Computed values

Cs2ZnO2 (cesium zinc oxide) (#14) by DFT (r2SCAN) => compression modulus 31 GPa
Zr4AlN2 (Cmcm) by DFT (r2SCAN) => compression modulus 168 GPa